Computed values

Formula & Space group & Case & Theory & Result \\
\hline
YNi$_2$Al & P4/mmm & - & mBEEF & density of states within about 0.2 eV of the Fermi energy 0.580 states/eV per atom; ⟨v$_F$⟩ 4.805 10⁵ m/s \\
TiVMoRu & F-43m & - & optB88-vdW & density of states within about 0.2 eV of the Fermi energy 0.778 states/eV per atom; ⟨v$_F$⟩ 4.098 10⁵ m/s \\
LiPtIn$_2$ & Fm-3m & - & DFT-LDA & density of states within about 0.2 eV of the Fermi energy 0.248 states/eV per atom; ⟨v$_F$⟩ 10.99 10⁵ m/s \\
Ti$_3$S$_2$Se$_4$ & P3m1 & +1% biaxial strain in the (0001) plane, other dimensions held & BEEF-vdW & density of states within about 0.2 eV of the Fermi energy 0.279 states/eV per atom; energy relative to the unstrained structure 1.334 meV atom⁻¹; average in-plane normal stress (+ tensile, − compressive) 1.154 GPa \\
VFeCoGe & F-43m & - & r2SCAN-L & density of states within about 0.2 eV of the Fermi energy 0.384 states/eV per atom; ⟨v$_F$⟩ 2.085 10⁵ m/s; spin polarization ratio near the Fermi energy 90.46 %; highest spin magnetic moment among all atomic sites 1.085 Bohr magnetons \\
Mg$_2$Rh$_6$C & Fm-3m & - & hybrid DFT (HSE06) & density of states within about 0.2 eV of the Fermi energy 0.503 states/eV per atom \\
GeSi3 & R-3 & -0.5% biaxial strain in the (0001) plane & DFT (PBEsol) & density of states within about 0.2 eV of the Fermi energy 0.139 states/eV per atom; energy relative to the unstrained structure 0.514 meV atom⁻¹; average in-plane normal stress (+ tensile, − compressive) -0.898 GPa \\
RbMoSeO$_6$ & P312 & - & DFT (PBEsol) & density of states within about 0.2 eV of the Fermi energy 0.196 states/eV per atom \\
ScHf$_3$Zr$_2$ & P-62m & - & DFT (r2SCAN) & density of states within about 0.2 eV of the Fermi energy 0.625 states/eV per atom; isotropically averaged Drude plasma energy 3.159 eV; bare in-plane plasma frequency ω$_p$,ab 3.329 eV; intraband plasma frequency ω$_p$ (E ∥ c) 2.788 eV; direction-averaged ρλ 20.92 10⁻¹⁶ Ω m²; in-plane ρ$_0$ × λ (⊥ c) 19.62 10⁻¹⁶ Ω m² \\
CdSnZn2Te4 & C2/m & +3% biaxial strain in the (010) plane & DFT (PBEsol) & density of states within about 0.2 eV of the Fermi energy 0.191 states/eV per atom; energy relative to the unstrained structure 13.26 meV atom⁻¹; average in-plane normal stress (+ tensile, − compressive) 2.660 GPa \\
LuYPd4Al2 & P-6m2 & - & hybrid DFT (HSE06) & density of states within about 0.2 eV of the Fermi energy 0.469 states/eV per atom \\
VMn$_2$ & I4/mmm & - & DFT (PBEsol) & density of states within about 0.2 eV of the Fermi energy 1.144 states/eV per atom; ⟨v$_F$⟩ 3.157 10⁵ m/s \\
Ca2Cu2In & Immm & - & HSE12s & density of states within about 0.2 eV of the Fermi energy 0.335 states/eV per atom \\
ZrPtZn$_2$ & F-43m & - & rSCAN & density of states within about 0.2 eV of the Fermi energy 0.390 states/eV per atom; ⟨v$_F$⟩ 3.786 10⁵ m/s \\
MoN & R3m & - & DFT (PBEsol) & density of states within about 0.2 eV of the Fermi energy 0.409 states/eV per atom; ⟨v$_F$⟩ 6.224 10⁵ m/s; isotropically averaged Drude plasma energy 6.843 eV; bare in-plane plasma frequency ω$_p$,ab 8.166 eV; intraband plasma frequency ω$_p$ (E ∥ c) 2.665 eV; direction-averaged ρλ 7.238 10⁻¹⁶ Ω m² \\
TaB3 & C2/m & on the lattice of VB3 & DFT (PBEsol) & density of states within about 0.2 eV of the Fermi energy 0.090 states/eV per atom \\